Calculated properties

| crystal | system | functional | Bader charge of Ge (average) [e] | Bader charge of Zr (average) [e] | Bader charge of Sn (average) [e] | Bader charge of O (average) [e] |
|---|---|---|---|---|---|---|
| monoclinic (P21/c) ZrO2 with Ge on 6.25% of the cation sites and Sn on 6.25% of the cation sites | stress-free, one quasi-random Zr28Ge2Sn2O64 cell | r²SCAN+rVV10 | 2.51 | 2.68 | 2.61 | -1.33 |